Simulation summary

compound	space group	method	result
orthorhombic perovskite strontium plumbate	-	r2SCAN	magnetic moment per atom 0.00 Bohr magnetons per atom
CsNaLiAlO3	Cc	r2SCAN	atomic volume 15.1 A^3/atom
Sc2Ti3CN4	I4/mmm	r2SCAN	magnetic moment per atom 0.00 Bohr magnetons per atom
Ca2Au2O7	Imma	r2SCAN	atomic volume 12.4 A^3/atom
KNaCa2Gd4Al2Ti2O16	Cmm2	HSE06	calculated E_g 3.83 eV
(11-20) Ni3Ga2Al surface	P-3m1	the study of adsorption in the RPA (on RPBE's orbitals and structures)	E_top − E_other for CO (RPA, most favorable other site) -0.34 eV
SrSc2O4	Fd-3m	r²SCAN, harmonic	softest optical mode frequency at the Γ point (r2SCAN, negative for an unstable mode) 151 1/cm; ω_max(Γ) (r2SCAN, no LO-TO splitting) 639 1/cm; lowest cell-doubling phonon frequency (r2SCAN, negative if imaginary) 71 1/cm; frequency of the leading phonon instability in r²SCAN (negative, 0 if no mode is unstable) 0 1/cm; phonon cutoff frequency from r2SCAN 646 1/cm; centre of gravity of the r²SCAN vibrational density of states 329 1/cm
(11-4) Cu10Ge3 surface	C2/m	the study of adsorption in HSE06 (starting from r²SCAN's structures)	H adsorption energy (HSE06) -0.35 eV; S adsorption energy (HSE06) -0.86 eV; difference in adsorption energies (H minus S) at the HSE06 level 0.50 eV